Calculated properties

Crystal & System & Functional & Remark & Hf 4f7/2 binding energy (referenced to the vacuum level of the adsorbate-free surface, calibrated to one measured line) [eV] \\
\hline
hydroxylated m-HfO$_2$(-111) slab with 2.3 singly coordinated and 2.3 bridge-bonded OH groups per nm² of surface & surface Hf atom (bonded to 6 O, and to Br of the adsorbate; 1.8 Å below the adsorbate-free surface's top heavy atom) beside the adsorbed product of the step O-HfBr3* + H2O → O-HfBr2(OH)* + HBr (earlier: HfBr4 binds at O-H and loses Br as HBr), coverage 0.76 per nm² & HSE06 ΔSCF on r2SCAN+rVV10 geometries & its lab check passed, but had no case like this; its calibration, in a metal, may not carry over; the product may have lower forms; less sure for a transition metal in a compound & 21.45 \\